{"formula": "H6 Mg1 Sr2", "sg": "#164", "case": "neutral hydrogen monovacancy (V_H), 27 atoms per supercell", "xc": "PBE+D3(BJ)", "largest spin moment on one atom [μB]": 0.036}
{"formula": "O4 Ti1 V1", "sg": "#8", "xc": "GGA-PBE", "largest spin moment on one atom [μB]": 1.103}
{"formula": "Cu1 Fe1 O6 Ti2", "sg": "#146", "xc": "GGA-PBE", "largest spin moment on one atom [μB]": 3.849}
{"formula": "Mn1 Se5 Zn4", "sg": "#160", "xc": "GGA-PBE", "largest spin moment on one atom [μB]": 4.204}
{"formula": "Al1 Fe2 Mn1", "sg": "#71", "case": "biaxial ε_∥ = +0.75% in (100) ∥ {110}_cubic", "xc": "DFT-LDA", "largest spin moment on one atom [μB]": 2.057}
{"formula": "TiNbO4", "sg": "I-4m2", "xc": "r2SCAN+rVV10", "largest spin moment on one atom [μB]": 0.470}
{"formula": "Co1 Fe3", "sg": "#51", "xc": "GGA-PBEsol", "largest spin moment on one atom [μB]": 2.653}
{"formula": "VSeTe", "sg": "P-3m1", "case": "sheet, 4 layers", "xc": "DFT-LDA", "largest spin moment on one atom [μB]": 0.749}
{"formula": "NiO (nickel(II) oxide)", "sg": "#166", "case": "lithium on the nickel site (Li_Ni), 1/14 substitution", "xc": "GGA-PBEsol", "largest spin moment on one atom [μB]": 1.257}
{"formula": "VHfZrNbO8", "sg": "I-4", "xc": "GGA-PBEsol", "largest spin moment on one atom [μB]": 1.318}
{"formula": "Co1 Cu1 Li4 O4", "sg": "#10", "case": "neutral cobalt on the copper site (Co_Cu), 40 atoms per supercell", "xc": "GGA-PBE", "largest spin moment on one atom [μB]": 1.106}
{"formula": "WMoSe4", "sg": "P-3m1", "case": "neutral Mo vacancy, 36-atom cell", "xc": "DFT-LDA", "largest spin moment on one atom [μB]": 0.000}
{"formula": "Co1 F4 Mn1", "sg": "#35", "xc": "LAK", "largest spin moment on one atom [μB]": 4.617}
{"formula": "H2 Na1 O2 Rb1", "sg": "#6", "case": "nitrogen on the oxygen site (N_O) (6-fold site), 1/12 substitution", "xc": "GGA-PBEsol", "remark": "doubtful", "largest spin moment on one atom [μB]": 0.252}
{"formula": "Ca2Ti2MnO8", "sg": "C2/m", "case": "(110) surface, 5.2 Å film", "xc": "GGA-PBEsol", "largest spin moment on one atom [μB]": 2.374}
{"formula": "LiNbO3-type manganese metastannate", "xc": "PW91", "largest spin moment on one atom [μB]": 4.302}